Calculations on InKCl3 in R3 with hybrid DFT (HSE06) yield a computed Eg (direct) of 3.625 eV and a harmonic mean of the directional hole effective masses of 1.330 m₀.